{"formula": "Pb₇Sn₃", "sg": "C2/m", "case": "ε_biax = -1% in the (001) plane", "xc": "PBEsol", "maximum first-shell bond length around lead [Å]": 3.529, "out-of-plane strain ε⊥ for the (001) orientation [%]": 1.155}
{"formula": "PbSi₅", "sg": "C2/m", "case": "ε_biax = -1.2% in the (001) plane", "xc": "r2SCAN", "maximum first-shell bond length around lead [Å]": 2.644, "out-of-plane strain ε⊥ for the (001) orientation [%]": 0.625}